Calculated properties

* ScNa2SbSe4 (space group P2/m, #10): r2SCAN (remark: doubtful) hole effective mass (harmonic mean over directions) 0.361 m0